Simulation summary

At the PBEsol+D3 level, gallium phosphide (space group R3̄m) shows a theoretical band gap of 0.8 eV. In the lab, GaP (phase not stated) shows a band gap of 2.24 eV (indirect, approximate). At the GGA-PBEsol level, Sr4Pb4Si3Ge (space group Pm) shows a density of states within about 0.4 eV of the Fermi level of 0.541 states/eV per atom. According to MACE-MPA-0 (machine-learned potential), ordered MnCo₂Si₀.₅Ge₀.₅ (space group P4/mmm) has a volume of 11 Å³/atom. According to GGA-PBEsol, a neutral missing nitrogen atom in antiperovskite Ca₃GeN (35-atom supercell, referenced to the pure elements) has a formation energy of 1.3 eV. According to PET-MAD-S 1.6 (machine-learned potential), NbWMo₄(100) (space group Cmm2) (6.3-Å-thick slab) has a surface energy of 3.4 J/m2. At the LDA level, Rb₂PdH₂ (space group I4/mmm) (remark: doubtful: it includes the strain energy of another functional's geometry) shows a formation energy of -0.3 eV/atom. According to HSE06+D3(BJ), phosphorus substituting for selenium (site 3 of 3) in Zr₂TiSe₃Te₃ (space group P3m1) (1 out of 12) has a density of states within about 0.4 eV of the Fermi level of 0.157 states/eV per atom. According to r²SCAN, a neutral O interstitial in Rb4MnBr6 (space group R-3c) (44-atom cell, from the pure elements) has a formation energy of 0.6 eV.